DFT results

| Crystal | Space group | Case | Method | Result |
|---|---|---|---|---|
| SrRu2Ga5 | Immm | +1.5% shear strain between [010] and [100] | HISS | density of electronic states g(E) within roughly 0.2 eV on either side of the Fermi level 0.395 states/eV per atom; ΔE vs. the undeformed cell 0.651 meV per atom; shear stress τ 0.744 GPa |
| intermetallic WAu5 | #189 | - | LAK | reflectance R at λ = 589 nm 48.70 %; index of refraction n for 589 nm light 3.731; imaginary refractive index (589 nm) 2.590; index of refraction n for 193 nm light 1.353; imaginary refractive index (193 nm) 2.114 |
| intermetallic CaPt2ZnSn | #129 | - | AM05 | average volume per atom 20 Å³ per atom |
| intermetallic CoAuCu4Sn6 | #164 | - | HSE06 | computed E_gap 0.0 eV |